Calculated properties

[a collision-limit estimate on CCSD(T)//PBE0-D3(BJ) with Lindemann falloff] the gas-phase reaction CH3CH(CH3)CH(CH3)CH3 → CH3CH(CH3)CHCH3 + CH3 (remark: not checked against measurements): common logarithm of an upper bound to k in s⁻¹ at 300 °C, N2 bath gas at 100 Pa = -12.9
[a collision-limit estimate on ωB97M(2)//PBE0-D3(BJ) with Lindemann falloff] gas-phase reaction BH2N(C(CH3)(NCH3))(CH3) → BHN(C(CH3)(NCH3))(CH3) + H (remark: not checked against measurements): common logarithm of an upper bound to k in s⁻¹ at 300 °C, N2 bath gas at 100 Pa = -16.2
[a collision-limit estimate on CCSD(T)//PBE0-D3(BJ) with Lindemann falloff] gas-phase reaction Al(C2H5)3 → Al(C2H5)2(CH2) + CH3 (remark: not checked against measurements): common logarithm of an upper bound to k in s⁻¹ at 300 °C, N2 bath gas at 100 Pa = -11.5
[a collision-limit estimate on ωB97M-V//PBE0-D3(BJ) with Lindemann falloff] the gas-phase reaction EtCpH → EtCp + H, EtCpH: 1-ethylcyclopentadiene (remark: not checked against measurements): common logarithm of an upper bound to k in s⁻¹ at 300 °C, N2 bath gas at 100 Pa = -13.6
[a collision-limit estimate on PBE0-D3(BJ) with Lindemann falloff] gas-phase reaction AlCpI2 → AlCpI + I (remark: not checked against measurements): common logarithm of an upper bound to k in s⁻¹ at 300 °C, N2 bath gas at 100 Pa = -10.9
[a collision-limit estimate on ωB97M(2)//PBE0-D3(BJ) with Lindemann falloff] gas-phase reaction WOBr2 → WBr2 + O (remark: not checked against measurements; a ground state's spin is unsure): common logarithm of an upper bound to k in s⁻¹ at 300 °C, N2 bath gas at 100 Pa = -53.7
[a collision-limit estimate on ωB97M-V//PBE0-D3(BJ) with Lindemann falloff] the gas-phase reaction CH3CCCCH → CH2CCCCH + H (remark: not checked against measurements): common logarithm of an upper bound to k in s⁻¹ at 300 °C, N2 bath gas at 100 Pa = -16.4
[a collision-limit estimate on PBE0-D3(BJ) with Lindemann falloff] the gas-phase reaction WO2I2 → WO2I + I (remark: not checked against measurements): common logarithm of an upper bound to k in s⁻¹ at 300 °C, N2 bath gas at 100 Pa = -12.8
[a collision-limit estimate on PBE0-D3(BJ) with Lindemann falloff] gas-phase reaction CH3N(CH3)CH2C(CH3)O → CH3C(CH2)O + N(CH3)2 (remark: not checked against measurements): common logarithm of an upper bound to k in s⁻¹ at 300 °C, N2 bath gas at 100 Pa = -5.8
[a collision-limit estimate on r2SCAN-D4//PBE0-D3(BJ) with Lindemann falloff] gas-phase reaction CH3NNH → CH3NN + H (remark: not checked against measurements): common logarithm of an upper bound to k in s⁻¹ at 300 °C, N2 bath gas at 100 Pa = -8.6
[a collision-limit estimate on r2SCAN-D4//PBE0-D3(BJ) with Lindemann falloff] the gas-phase reaction MoOBr3 → MoBr3 + O (remark: not checked against measurements): common logarithm of an upper bound to k in s⁻¹ at 300 °C, N2 bath gas at 100 Pa = -39.5
[a collision-limit estimate on r2SCAN-D4//PBE0-D3(BJ) with Lindemann falloff] gas-phase reaction Al(C2H5)F2 → Al(C2H5)F + F (remark: not checked against measurements): common logarithm of an upper bound to k in s⁻¹ at 300 °C, N2 bath gas at 100 Pa = -41.5